1. CsInTe [Cmcm]: PET-OMat-S (machine-learned potential) B$_0$ 14 GPa
2. MgPbSnTe3 [P3m1]: BEEF-vdW B$_0$ 39 GPa
3. intermetallic La$_2$Y$_4$Li$_5$Au [I4/mmm]: SevenNet-l3i5 (machine-learned potential) B$_0$ 34 GPa
4. hydrogen chloride [Pnma], at 1.5 gigapascals: rev-vdW-DF2 B$_0$ 15 GPa; vs experiment: HCl (solid) at ambient pressure: bulk modulus 0.79 GPa
5. MgCd2ZnSe4 [P-42m]: GAM B$_0$ 41 GPa
6. Be4MgTe5 [I-4m2]: DFT (PBEsol) B$_0$ 54 GPa
7. In$_3$Ga$_3$Sb$_2$As$_4$ [P3m1]: vdW-DF2 B$_0$ 35 GPa
8. molybdenum copper sulfide MoCu$_3$S$_4$ [P$\bar{4}$3m], at the lattice parameters of MoCu$_3$Se$_4$: DFT (PBEsol) B$_0$ 31 GPa
9. Rb$_3$TaSeTe$_3$ [R3m]: PET-OMat-S (machine-learned potential) B$_0$ 11 GPa
10. intermetallic TaTi$_5$Pt$_2$ [P$\bar{4}$m2]: DFT (PBEsol) B$_0$ 185 GPa
11. cobalt palladium sulfide CoPdS$_2$ [P$\bar{6}$m2]: MACE-MPA-0 (machine-learned potential) B$_0$ 109 GPa
12. intermetallic Ba$_6$MgCu [I4/mmm]: HSE06 hybrid DFT B$_0$ 11 GPa